{"formula": "Si(111) surface with each topmost Si atom bonded to one H atom", "case": "etch step (*Si)GeH(OH)2 → *Si(OH) + GeH(OH)(g) (GeH(OH) leaving), in-plane cell area of 1.15 nm²", "xc": "r2SCAN+rVV10", "remark": "its k-points omit Γ, so the gap may be too wide", "highest occupied level of the slab (before the step, relative to vacuum) [eV]": -5.11, "lowest unoccupied level of the slab (before the step, relative to vacuum) [eV]": -3.68, "highest occupied level of the slab (after the step, with any gaseous product gone, relative to vacuum) [eV]": -4.98}
{"formula": "initially bare (10-10) surface of wurtzite ZnO, with 6.0 nm⁻² O each replaced by 2 F", "case": "cell area 1.34 nm²", "xc": "HSE06//r2SCAN+rVV10", "highest occupied level of the slab (relative to vacuum) [eV]": -8.20, "lowest unoccupied level of the slab (relative to vacuum) [eV]": -5.55}
{"formula": "adsorbate-free AlN(11-20)", "case": "neutral Ga atom on Al's site, simulation cell of area 1.07 nm²", "xc": "r2SCAN+rVV10", "remark": "its k-points omit Γ, so the gap may be too wide", "highest occupied level of the slab (with Ga in the top atomic layer, relative to vacuum) [eV]": -6.14, "lowest unoccupied level of the slab (with Ga in the top atomic layer, relative to vacuum) [eV]": -2.21, "highest occupied level of the slab (with Ga in the second atomic layer, relative to vacuum) [eV]": -6.11, "lowest unoccupied level of the slab (with Ga in the second atomic layer, relative to vacuum) [eV]": -2.10}
{"formula": "aminated m-HfO2(001) (initially 3.8 μ-NH2 nm⁻² and 3.8 μ-OH nm⁻²) at an adsorbed HF coverage of 0.9 nm⁻²", "case": "cell area 1.05 nm²", "xc": "r2SCAN+rVV10", "remark": "a rebuilt layer, which a real surface needn't reach; the starting surface has a lower form", "highest occupied level of the slab (relative to vacuum) [eV]": -4.88, "lowest unoccupied level of the slab (relative to vacuum) [eV]": -0.72}